First-principles data

TASK on r²SCAN geometries run on germanium-doped GaSb (F-43m) with a dopant concentration of 5.5×10²⁰ atoms/cm³ (3.12% of the antimony replaced), ordered neutral dopants, r2SCAN+rVV10 lattice parameters of the pristine host, spin-orbit coupling neglected (remark: the same calculation in HSE06 missed its lab check) finished: calculated bandgap shift of the undoped host with the same number of holes and a uniform compensating background = 0.001 eV, increase in the absorption threshold energy on adding the same number of holes to the undoped host in jellium = 0.505 eV, hole optical mass in the jellium-doped pure host at equal carrier density = 0.307 m_e, unscreened plasma energy Ep of the host crystal with the same hole density compensated by jellium instead of dopant ions = 1.57 eV
HSE06 hybrid DFT run on monoclinic ZrO2 (space group #14), Tc-on-Zr substitution, charge -1, spin 1, about C1 symmetry, nucleus: O with 1 Tc at 2.00 Å and 2 Zr at 2.06 to 2.10 Å, 2.0 Å from the atom with the most spin finished: ¹⁷O Fermi contact term = -1.21 MHz, ¹⁷O anisotropic HFCC A_aniso (A∥ = A_iso + 2A_aniso) = -3.21 MHz, ¹⁷O quadrupole coupling constant = -2.33 MHz, η = 0.53, site spin magnetisation (Voronoi-cell integration) = 0.068 electrons, integrated p spin density inside the atomic PAW sphere = 0.030 electrons
RPBE on rescaled PBEsol geometries run on Ir (space group #225), Al impurity on the (111) surface, close-packed B step (triangular riser) of the non-reconstructed (332) vicinal face, 12.5 Å terrace width, Al line density 1 per 8.1 Å of step (remark: the same calculation in r2SCAN+rVV10 missed its lab check) finished: E_terrace − E_step (total energies at the most stable site of each kind, positive if the step is preferred) = 0.37 eV, ΔE_step per unit step length (Al, terrace → step) = -45 meV/Å, log₁₀ of the step/terrace Boltzmann population ratio per site at 25 °C (lowest-energy site of each, dilute limit) = 6.3, log₁₀ of the step/terrace Boltzmann population ratio per site at 200 °C (lowest-energy site of each, dilute limit) = 4.0, log₁₀ of the step/terrace Boltzmann population ratio per site at 400 °C (lowest-energy site of each, dilute limit) = 2.8
HSE06 on r²SCAN geometries run on a-In-Zn-O (cation ratio In:Zn = 2:1), O atom (bonded to 3 In; 2.73 Å from the defect) at an O vacancy with one H 2.5 Å away (charge -1; as H on metal; the missing O was bonded to 4 In; the metals nearest to the vacant site are In at 1.6 Å, In at 1.9 Å, In at 2.4 Å, In at 2.6 Å and Zn at 3.6 Å) (remark: such values missed their lab check; a learned potential made the glass; it may ionize in a larger cell; metals trap two of the electrons, and in HSE06 such forms are almost never as stable as charge +1) finished: C_Q(¹⁷O) = 3.98 MHz
rev-vdW-DF2//r²SCAN+rVV10 run on β-ZrF4(100) carrying one extra ZrF4 formula unit, reaction Zr* + F* + CH3COOH(g) → Zr(CH3COO)* + HF(g) at the added Zr atom (originally bonded to 6 F), 1.54 nm² surface cell (remark: not checked against measurements) finished: ΔE_rxn for the ligand-uptake step = -0.44 eV
HSE06 on r²SCAN geometries run on a-InGaZnO (In:Ga:Zn = 2:1:3), O atom (bonded to 2 Ga and 1 Zn; to 1 Ga and 2 Zn without the defect; 3.64 Å from the defect) at an O vacancy holding one H (charge +1; as H on metal; the missing O was bonded to 1 In, 1 Ga and 1 Zn; nearest metals Zn at 1.9 Å, In at 2.2 Å, In at 3.0 Å, Zn at 3.1 Å and Zn at 3.1 Å) (remark: such values missed their lab check; a learned potential made the glass; includes a lasting rearrangement of the glass) finished: C_Q(¹⁷O) = 5.75 MHz
binary-encounter-Bethe (BEB) theory on G0W0 levels//ωB97X-D3(BJ) run on gaseous ZrI3, name: zirconium triiodide (remark: not checked against measurements) finished: total cross section for ionization by electron impact at 8 eV = 0.0162 Å², total cross section for ionization by electron impact at 10 eV = 0.283 Å², total cross section for ionization by electron impact at 12 eV = 2.63 Å², total cross section for ionization by electron impact at 15 eV = 7.21 Å², total cross section for ionization by electron impact at 20 eV = 12.7 Å², total cross section for ionization by electron impact at 30 eV = 18.6 Å²
r²SCAN on HSE06 geometries run on hafnon (HfSiO4), Mn-on-Hf substitution, charge 0, spin 3/2, about C2v symmetry, nucleus: Si with 4 O at 1.60 to 1.64 Å, 2.66 Å from the atom with the most spin (remark: the isotropic part lacks core polarization) finished: isotropic ²⁹Si hyperfine parameter A_iso = -4.70 MHz, anisotropic part b of the silicon-29 hyperfine interaction (where A∥ = a + 2b) = -1.00 MHz
r2SCAN meta-GGA run on a-In-Ga-O (cation ratio In:Ga = 1:1), O atom (bonded to 3 In and 1 Ga; 2.76 Å from the defect) at an O vacancy holding one H (charge +1; as H on metal; the missing O was bonded to 2 In and 2 Ga; nearest metals Ga at 1.6 Å, In at 2.2 Å, In at 2.3 Å, Ga at 2.6 Å and Ga at 3.6 Å) (remark: not checked against measurements; a learned potential made the glass; without the cell's charged background, about 0.2 eV higher per unit of positive charge; with the core hole its sign may differ) finished: O 1s binding energy shift in the initial-state approximation, relative to the O mean in the pristine film = -0.27 eV, initial-state O 1s core-level binding energy shift relative to the same atom in the defect-free structure = 0.19 eV
PBEsol ΔSCF on r²SCAN+rVV10 geometries run on bare Cu(111), C atom (in C10H14CuO4; bonded to 3 H and C; one of 4 alike) of the adsorbed product of the step Cu(acac)2 → Cu(acac)* + acac*, coverage 1.14 per nm² (remark: its lab check passed, but had no case like this; the product may have lower forms; the hole is probably overscreened in this small cell) finished: C 1s BE (vs. EF, one-point calibration to experiment) = 284.78 eV
r²SCAN+rVV10 run on HfF4(-111), reaction Hf(Me2amd)2* + 2 F* → Hf vacancy + HfF2(Me2amd)2(g) (Me2amd = N,N'-dimethylacetamidinate) at a top Hf atom (originally bonded to 6 F), 1.78 nm² cell (remark: not checked against measurements) finished: desorption energy of the volatile etch product = 4.21 eV
harmonic transition-state theory on r²SCAN+rVV10//rev-vdW-DF2 run on dissociation of adsorbed cyclo[CH(SiI3)CHCHCHCH] into adsorbed Cp and adsorbed SiI3 on Ni/Si-terminated NiSi(010), with axes b < a < c (remark: the same calculation in rev-vdW-DF2 missed its lab check on barriers; an adsorbate has partly split) finished: log10 of the reverse rate constant in s⁻¹ at 300 °C, per site at unit coverages = -7.5
r²SCAN+rVV10 run on amorphous SiO2 with 4.1×10¹⁴ F atoms/cm², etch step (*O)2SiF2 + CF3(g) → (*O)SiF2• + *OCF3 (CF3• breaking the Si-O back bond, from the O side; once the site has reacted with 1 HF), 1.45 nm² cell, Si site starting with 1.56 and 1.57 Å bonds to F and 1.60 and 1.60 Å bonds to O (remark: one patch of a glass that a learned potential made; one site of one small amorphous model; the surface is metastable, as it has a lower form) finished: Bader charge of the reacting O atom at the transition state = -1.35 e, Bader charge of the reacting Si atom at the transition state = 2.93 e, Bader charge of the reacting C atom at the transition state = 2.13 e
HISS run on wurtzite ZnO, N-on-O substitution next to interstitial H, N↑ − N↓ equivalent to 1 μB at q = +3 and 0 μB at q = +2 (remark: one charge is never the lowest (negative U); the pair isn't bound at some charges; such barriers missed their lab check, and real ones can be far lower) finished: nonradiative electron capture barrier in the Marcus approximation, charge state +3 before capture = 0.32 eV, classical hole trapping barrier from configuration-coordinate potential energy curves, defect charge +2 before capture = 0.08 eV, activation barrier for capture of a hole at charge +2, Marcus model = 0.08 eV
r²SCAN with semicore states run on a-Ga-Zn-O (cation ratio Ga:Zn = 2:1), O atom (bonded to 2 Ga and 1 Zn at 1.81 to 1.97 Å), pristine, quenched model 7 (remark: such values missed their lab check; a learned potential made the glass) finished: C_Q(¹⁷O) = 5.81 MHz
r²SCAN on HSE06 geometries run on wurtzite AlN (space group P63mc), B on Al's site next to S on N's site, charge 0, spin 1/2, about Cs symmetry, nucleus: Al with 4 N at 1.90 to 1.93 Å, 3.12 Å from the atom with the most spin, mean of 2 alike (remark: this charge is never the stable one; the sign means little, as η is near 1) finished: ²⁷Al quadrupolar coupling constant = -1.46 MHz
r²SCAN+rVV10 run on gallium-doped Hf0.5Zr0.5O2, antipolar orthorhombic phase (Pbca), 12.5% of cation sites doped, 3.12% of oxygen sites vacant as compensation, epitaxially strained to the (111) plane of the polar phase at 0% biaxial strain, in its own lowest-energy orientation, single Hf14Zr14Ga4O62 SQS finished: cell volume per cation = 33.02 Å³, mean biaxial stress (tension positive) = 2.6 GPa
HSE06 + transition-state theory with a kT/h prefactor run on Si dangling bond bonded to three C atoms near the interface between nitrided SiO2 and the polar faces of 4H-SiC, 0.7 Å into the 4H-SiC from interface 1, the Si face, (0001), of 4H-SiC against nitrided SiO2, total charge 0, reaction: Si• + HCl → Si-Cl + H (remark: one path at one site in one model; not checked against measurements) finished: log10 of the forward rate constant (s⁻¹) from the ZPE-corrected barrier at 125 °C = 10.8, log10 of the forward rate constant (s⁻¹) from the ZPE-corrected barrier at 400 °C = 11.9, common logarithm of the zero-point-corrected back-reaction rate in s⁻¹ at 125 °C = 4.5, common logarithm of the zero-point-corrected back-reaction rate in s⁻¹ at 400 °C = 8.1
r2SCAN meta-GGA run on diamond cubic Si (space group #227), Sn on a lattice site next to Zn on a lattice site, N↑ − N↓ equivalent to 1 μB at q = -1 and 0 μB at q = -2 (remark: such energies were too low in their lab check) finished: vertical photoionization energy for electron emission from charge state -2 = 0.16 eV, Eem^vert (h⁺ capture, initial q = -2) = 0.62 eV
LAK on r²SCAN geometries run on a-In-Zn-O (cation ratio In:Zn = 1:3), O atom (bonded to 4 Zn at 1.90 to 2.05 Å), pristine, quenched model 5 (remark: such values missed their lab check; a learned potential made the glass) finished: C_Q(¹⁷O) = -1.36 MHz
B3LYP-D4/C-PCM run on fourth intermediate in the aqueous cleavage of the Si-Ge bond of SiF3-Ge(SiH3)3 (a cluster model of SiGe) by F⁻, 3 further explicit waters, etchant at 1 mol/L, associative path; at this point: with the bond broken and a new group on the center finished: length of the Si–Ge bond to the leaving group = 4.990 Å, silicon–oxygen distance in the new bond = 1.675 Å, new bond–leaving group bond angle = 54 deg
B3LYP-D4/C-PCM run on HF2⁻-induced rupture of the Ge–Ge bond in the model germanium cluster Ge(GeH3)2(OH)-GeH3 in water with NH4⁺ present, explicit solvation by 3 extra waters, 1 molar etchant in preassociated form, direct channel, not via an adduct (remark: this method missed its lab check; ωB97M-V's barriers for Ge and SiGe are far above those from measured etch rates) finished: Gibbs free energy increase at 25 °C between the two points that define the ωB97M-V barrier = 139.7 kJ mol⁻¹
PBEsol at r²SCAN's lattice run on A-type La2O3, Al-on-La substitution next to an Y-on-La substitution, charge 0, C1 but nearly Cs symmetry, local vibrational mode: the highest of 4, mainly a stretch of O-Al (remark: its lab check passed, but had no case like this) finished: ω_harm = 669 1/cm
r²SCAN ΔSCF run on amorphous In-Ga oxide (In:Ga = 3:1), Ga atom (with a share of the trapped electrons; neighbours O at 1.86, 1.92 and 2.02 Å; nearest metal In at 2.68 Å; 2.37 Å from the defect) at interstitial H (charge -1; as a hydroxyl; nearest metals Ga at 2.3 Å, Ga at 2.4 Å, In at 2.8 Å, In at 3.0 Å and In at 3.1 Å) (remark: not checked against measurements; a learned potential made the glass; it may ionize in a larger cell; metals trap two of the electrons, and in HSE06 such forms are almost never as stable as charge +1; without the cell's charged background, about 0.2 eV higher per unit of positive charge) finished: Ga 2p XPS binding energy shift vs. the mean over Ga atoms in the defect-free film = -0.64 eV
RPBE//rev-vdW-DF2 run on reaction Cu(hfac)2* → Cu(hfac)* + hfac* on Al/Cu-terminated η2-CuAl(001) (axes b < c < a), hfac: hexafluoroacetylacetonate (remark: this method puts whole depositions too far uphill) finished: energy of reaction with all species adsorbed separately = -1.23 eV
ωB97M-V/SMD//B3LYP-D4 run on Ga–O bond cleavage in Ga(OH)F(H2O)-OGa(OH)2(H2O) (a cluster model of Ga2O3) by HCl in aqueous solution, 3 additional explicit water molecules, 1 M preassociated etchant, incoming ligand binds to the metal first (remark: this method missed its lab check; includes the metal's uptake of water; the metal may hold too few waters; forms with a further bridge, which can be much lower, were left out) finished: Gibbs free energy of association of the separated reactants into the reactant complex at 25 °C = -60.8 kJ mol⁻¹, activation free energy from the separated reactants to the first transition state (Ga–Cl bond formation) at 25 °C = -28.1 kJ mol⁻¹, Gibbs free energy change from the separated reactants to the bond-intact intermediate bearing a new non-water ligand on the metal center at 25 °C = -62.4 kJ mol⁻¹, Gibbs energy at 25 °C of the second transition state, where the gallium–oxygen bond breaks, referenced to infinitely separated reactants = -20.0 kJ mol⁻¹, Gibbs free energy of the product complex relative to the separated reactants at 25 °C = -41.7 kJ mol⁻¹
r2SCAN meta-GGA run on a-In-Zn-O (cation ratio In:Zn = 1:1), Zn atom (bonded to 4 O; 2.53 Å from the defect) at interstitial H (charge -1; as a hydroxyl; nearest metals Zn at 2.3 Å, Zn at 2.5 Å, In at 2.8 Å, Zn at 3.3 Å and In at 3.3 Å) (remark: such values missed their lab check; a learned potential made the glass; it may ionize in a larger cell; metals trap two of the electrons, and in HSE06 such forms are almost never as stable as charge +1) finished: ⁶⁷Zn C_Q = 20.1 MHz, quadrupole asymmetry parameter η = 0.40
RPBE//rev-vdW-DF2 run on surface step Si2H6* + F* → SiH3SiH2* + HF* on the Si-terminated (112) surface of tetragonal MoSi2 with 14.5 pre-adsorbed F per nm², surface cell area 1.24 nm² (remark: the layer has a lower arrangement that the search missed; the barrier may be too high, as the path starts above the reactants' lowest state; the surface itself rearranges; the layer rearranges into a higher form than its reference, and a lower one may exist; may include a further rebuilding of the surface) finished: transition-state destabilisation relative to the clean surface, both energies referenced to the gas (positive = less stable) = 2.29 eV
DD-r²SCAN run on 4H-SiC, Mg-on-Si substitution next to a C interstitial, at the k site of the Si sublattice, magnetization 0 μB (charge state +2) and 1 μB (charge state +1), metastable geometry in charge state +2 (remark: it has rearranged away from the named sites; the same atoms are lower as another defect) finished: configuration-coordinate difference ΔQ between the q = +2 and q = +1 equilibrium geometries = 1.06 amu^½ Å, largest shift in atomic position between the relaxed +2 and +1 charge states = 0.13 Å
optB88-vdW//rev-vdW-DF2 run on step H2O* → OH* + H* on hfac-precovered Ru(0001) (1.3 hfac/nm²), 1.59 nm² cell, hfac: hexafluoroacetylacetonate (remark: the same calculation in rev-vdW-DF2 missed its lab check on clean surfaces' barriers; the barrier may be too high, as the path starts above the reactants' lowest state) finished: reaction barrier measured from the adsorbed reactant = 1.39 eV, reverse reaction barrier with respect to separately adsorbed products = 1.42 eV
HSE06-D3(BJ) run on hydroxyl-covered monoclinic HfO2(001) with 7.6 bridged OH groups per nm², band of the bend of OH bonded to two Hf (the highest in wavenumber of 3 such; 4 modes per cell), cell area 1.1 nm² (remark: not checked against measurements) finished: per-cell infrared absorption intensity for light polarized normal to the surface = 5.5 km/mol
HSE06+D3(BJ)//r²SCAN+rVV10 run on GaN(10-10)-supported Nb_4 cluster (bare support), most stable configuration found, no reaction with the surface (remark: the same calculation in r2SCAN+rVV10 missed its lab check; the flat form isn't level) finished: energy released per atom on forming the adsorbed cluster from free gas-phase atoms (positive if exothermic) = 5.25 eV